Calculations on CaSc2Ge2 (space group P4mm) with DFT-r2SCAN yield a theoretical minimum direct band gap of 0.784 eV.
With GFN1-xTB (tight binding), we obtain for Al6P5As (space group P3m1) an atomic volume of 21.5 Å³/atom.